| formula | space group | system | functional | remark | electron affinity χ [eV] |
|---|---|---|---|---|---|
| β-NaFeO2-type ZnGeN2(010) | - | 6.4 Å thick | PBEsol | - | 4.45 |
| Pb4SnSe4Te | Cm | (010) surface, 6.5 Å film | r2SCAN | - | 3.91 |
| InSbSe | Pm, monoclinic | ultrathin sheet, 4-layer-thick film | r²SCAN+rVV10 | doubtful | 3.62 |
| Rb2KTcO4(100) | I-4, tetragonal | 15.8 Å thick | r2SCAN | - | 2.42 |
| MoSSe | - | Sb substituting for Se in a sheet, 1 of 12 replaced | PBEsol | doubtful | 5.29 |
| AlGaN2(11-20) | P3m1, trigonal | 6.3 Å thick | HSE06@PBE | - | 3.19 |
| PbCdSe2(10-10) | P6_3mc, hexagonal | 7.3 Å thick | r2SCAN | - | 3.71 |
| CuAsSe2(100) | Pna2_1, orthorhombic | 7.6 Å thick | PBEsol | - | 4.55 |
| SiGe | P21/m | (010) surface, 5.9 Å film, hydrogen-capped | r2SCAN | - | 3.10 |
| CsYMnBr6(11-20) | P312, trigonal | 14.0 Å thick | r2SCAN | - | 3.21 |
| SnWMoS6 | - | neutral vacancy on the S sublattice (next to 1 Sn and 2 W) in a sheet, supercell of 27 atoms | LAK | - | 4.94 |
| TiSe2 | Fd-3m | (001) surface, 5.0 Å film | PBEsol | - | 5.18 |
| RbIO3(100) | Pmn2_1, orthorhombic | 12.6 Å thick | r2SCAN | - | 2.66 |
| InGaAl3Sb5 | R3m | (11-20) surface, 8.8 Å film | HSE06 | - | 3.85 |
| ZrTaN3(100) | Pnma, orthorhombic | 5.7 Å thick | HSE06 | - | 3.94 |
| TlInF3(110) | C2/m, monoclinic | 8.4 Å thick | r2SCAN | - | 3.06 |
| In2STe2 | Imm2 | (100) surface, 6.5 Å film | PBEsol | - | 4.30 |
| ferruccite (NaBF4) | Cmcm, orthorhombic | (100) slab, 6.8 Å thick | r2SCAN | - | 0.95 |
| Ga6Te2Se3S | Cm | sheet, 1 layer | rev-vdW-DF2 | doubtful | 4.07 |
| GaAl2P3(110) | C222_1, orthorhombic | 15.5 Å thick | r2SCAN | - | 4.55 |
| K2HF(10-10) | R-3m, rhombohedral | 6.7 Å thick | r2SCAN | - | 1.02 |
| CaTiF6(110) | Fm-3m, cubic | 11.6 Å thick | LDA | - | 5.14 |
| YAgSnTe3 | P21/m | (110) surface, 7.6 Å film | PBEsol | - | 3.97 |
| CsCdTlCl6(11-20) | P312, trigonal | 13.6 Å thick | r2SCAN | - | 5.13 |